Relaxed structures from a DFT study of a recoiling Sb atom in Sb2Te3; tetradymite structure, bonded to 6 Te, 140-atom cell at 0 K, at r2SCAN+rVV10's lattice, 43° from pointing at a bonded neighbour, on a line that passes 0.2 Å from the Sb atom 4.3 Å ahead

They can include metastable forms, forms that only their symmetry keeps from distorting, and reference structures, such as a clean host or a free molecule. Many lattices were held, and may come from another functional. Learned potentials proposed many of the starting structures, and made any amorphous part.

A supercell after a recoil (56 Sb and 84 Te atoms), relaxed in r2SCAN:
140
Lattice="-10.7144 -8.6604 -10.3616 -6.4286 13.6091 -10.3616 8.5715 -12.3719 -10.3616" pbc="T T T"
Te -6.389 -6.143 -27.391
Te -4.284 -14.815 -24.405
Te -6.406 -11.118 -24.416
Te -8.522 -7.342 -24.399
Te -4.264 -7.337 -24.401
Te -10.648 -3.624 -24.351
Te -2.128 -3.617 -24.378
Te -12.775 0.091 -24.383
Te -6.407 -3.607 -24.339
Sb -6.421 -8.61 -22.759
Sb -4.275 -12.339 -22.699
Sb -2.113 -8.6 -22.693
Sb -4.273 -4.87 -22.692
Sb -10.66 -1.174 -22.676
Sb -2.102 -1.18 -22.681
Sb -8.534 -4.764 -22.555
Sb -6.415 -1.145 -22.624
Te -4.243 -9.884 -20.753
Te -2.115 -20.962 -20.689
Te -4.263 -17.262 -20.683
Te -6.378 -13.577 -20.705
Te -2.107 -13.555 -20.749
Te -8.529 -9.885 -20.743
Te -6.4 -6.194 -20.728
Te -10.684 -6.14 -20.73
Te -2.109 -6.129 -20.715
Te -12.821 -2.414 -20.706
Te -8.545 -2.376 -20.684
Te -4.264 -2.403 -20.664
Te 0.043 -2.39 -20.658
Te -14.963 1.291 -20.71
Te -10.656 1.293 -20.695
Te -6.465 1.29 -20.647
Te -2.096 1.315 -20.617
Sb 0.044 -14.791 -18.759
Sb -6.382 -11.083 -18.763
Sb -2.094 -11.063 -18.762
Sb -4.257 -7.41 -18.763
Sb 0.02 -7.388 -18.765
Sb -6.431 -3.763 -18.831
Sb -2.092 -3.662 -18.762
Sb -4.047 0.17 -18.792
Sb -14.96 3.788 -18.79
Sb -10.752 3.775 -18.793
Sb -6.484 3.895 -18.755
Sb -2.105 -18.5 -18.688
Sb -4.247 -14.782 -18.69
Sb -8.584 -7.409 -18.727
Sb -10.686 -3.551 -18.661
Sb 2.196 -3.608 -18.656
Sb 0.09 0.054 -18.696
Sb -2.031 3.875 -18.713
Sb -12.717 0.019 -18.603
Te -2.093 -8.628 -17.053
Te -8.572 -4.982 -17.063
Te -4.255 -4.976 -17.102
Te -10.733 6.268 -17.058
Te -2.087 -16.018 -17.013
Te -4.236 -12.304 -17.031
Te 0.043 -12.317 -17.037
Te -6.396 -8.63 -17.046
Te 2.166 -8.619 -17.043
Te 0.046 -4.924 -17.041
Te -10.625 -1.174 -17.042
Te -2.071 -1.181 -17.033
Te 2.217 -1.193 -16.999
Sb -6.744 0.644 -16.995
Te -12.829 2.538 -17.022
Te -4.153 2.623 -17.05
Te 0.071 2.554 -16.993
Te -6.401 6.302 -17.024
Te -8.725 2.868 -16.902
Te -6.292 -2.011 -16.471
Te -10.714 -6.124 -14.066
Te -6.438 1.224 -14.138
Te -10.719 1.277 -14.052
Te -2.099 -13.529 -14
Te 2.155 -13.537 -13.971
Te 0.038 -9.865 -13.983
Te 4.272 -9.879 -13.989
Te -8.54 -9.839 -14.018
Te -4.239 -9.847 -14.013
Te -2.097 -6.15 -14.043
Te 2.161 -6.172 -14.025
Te -6.408 -6.132 -14.045
Te -8.645 -2.479 -13.998
Te 0.057 -2.459 -14.025
Te -2.065 1.291 -14.031
Te -8.546 5.117 -14.002
Te -4.235 5.059 -14.025
Te -6.384 8.76 -14.024
Te -4.12 -2.501 -13.948
Sb 6.48 -11.058 -12.441
Sb -8.527 -7.414 -12.369
Sb -4.251 -7.369 -12.409
Sb -8.621 0.006 -12.357
Sb 0.105 0.103 -12.355
Sb -4.198 7.53 -12.354
Sb 0.046 -7.396 -12.328
Sb 4.316 -7.395 -12.343
Sb -10.736 -3.66 -12.307
Sb -2.026 -3.673 -12.301
Sb 2.196 -3.672 -12.32
Sb -4.118 -0.012 -12.323
Sb -2.078 3.785 -12.286
Sb -6.382 3.938 -12.301
Sb -8.534 7.528 -12.314
Sb -6.315 11.209 -12.287
Sb -6.282 -11.119 -12.2
Sb -2.105 -11.092 -12.249
Sb 2.067 -11.124 -12.21
Sb -6.401 -3.682 -12.249
Te -6.436 -8.57 -10.375
Te -8.561 -4.874 -10.362
Te -6.397 -1.186 -10.368
Te -2.11 -1.171 -10.39
Te -8.54 2.53 -10.383
Te -4.26 2.539 -10.372
Te -6.388 6.221 -10.413
Te -2.14 -8.58 -10.326
Te 2.163 -8.606 -10.297
Te -4.258 -4.889 -10.341
Te 0.074 -4.919 -10.294
Sb -6.413 -6.086 -8.37
Sb 2.168 -6.106 -8.396
Sb -4.271 -2.39 -8.415
Sb -6.407 1.301 -8.355
Sb -2.136 1.34 -8.37
Sb -4.238 4.982 -8.372
Sb -2.138 -6.086 -8.338
Sb 0.055 -2.434 -8.347
Te -6.402 -3.636 -6.683
Te -2.121 -3.62 -6.672
Te 2.181 -3.634 -6.674
Te -4.259 0.073 -6.677
Te -0.006 0.055 -6.67
Te -2.136 3.765 -6.666
Te -4.246 7.456 -6.657
Te 4.355 -7.323 -6.633
Te -2.138 -1.179 -3.663
